Q: What does r2SCAN give for Sr2NbO4Cl (Pbcm)?
A: The magnetic moment is 0.00 μ_B/atom.

Q: What does rev-vdW-DF2 give for Ga2Sb2Te5 (P-3m1)?
A: The atomic volume is 32.3 Å3/atom.